Fe$_{2}$MnGa (P4/mmm) by DFT (r2SCAN) → theoretical density 7.78 g/cc, ΔE vs. competing phases 24 meV atom⁻¹, cohesive energy of the solid 3.96 eV/atom, density of states at the Fermi level 0.57 per eV per atom
CaIr$_{2}$B$_{2}$ (Fddd) by DFT-PBE → theoretical density 9.97 g/cc, cohesive energy of the solid 6.49 eV/atom, density of states at the Fermi level 0.16 per eV per atom
Tl$_{4}$CaTe$_{3}$ (I4/mcm) by r²SCAN+rVV10 → theoretical density 8.10 g/cc, cohesive energy of the solid 3.12 eV/atom
TmMg9 (P4/m) by DFT (r2SCAN) → theoretical density 2.77 g/cc, ΔE vs. competing phases 37 meV atom⁻¹, density of states at the Fermi level 0.53 per eV per atom